Simulation summary

InF3 in R-3c
functional: r²SCAN
density: 4.82 g/cm³
cohesive energy: 4.06 eV/atom
measured: density = 4.39 g/cm³ (hexagonal, 298 K), cohesive energy = 4.31 eV per atom (heats of formation)

PtTa16Mo7O48 in Cm
functional: r2SCAN+U
calculated band gap: 0.15 eV